DFT results

perovskite SrZrO3 with 6 Ca for Sr in 8 formula units, one quasi-random cell, stress-free | DFT-LDA (remark: not checked against measurements) | ΔE_f w.r.t. 0.25 SrZrO3 + 0.75 CaZrO3 (both perovskite): 35.0 meV per formula unit